Calculated properties

compound & space group & system & method & eQV_zz/h (⁶⁷Zn) [MHz] & site spin magnetisation (Voronoi-cell integration) [electrons] \\
\hline
wurtzite ZnO & P63mc & Ag on Zn's site next to Ga on Zn's site, charge +1, spin 1/2, about C1 symmetry, nucleus: Zn with 4 O at 1.96 to 1.99 Å, 3.07 Å from the atom with the most spin & DD-PBE0 on HSE06 geometries & -6.85 & 0.005 \\
InGaZnO4 & P2/m & Li on Zn's site next to Mg on Zn's site, Ga and Zn ordered in rows, charge +1, spin 1, about Cs symmetry, nucleus: Zn with 4 O at 1.96 to 2.04 Å, 2.04 Å from the atom with the most spin, mean of 2 alike & r2SCAN on HSE06 geometries & 13.2 & 0.003 \\